{"formula": "rubidium gallium chromium oxide RbGaCr2O8", "sg": "C2/m", "case": "Sr incorporated on the Rb sublattice, on 1 of 4 sublattice sites", "xc": "r2SCAN meta-GGA", "remark": "doubtful", "substitution energy [eV]": -2.25}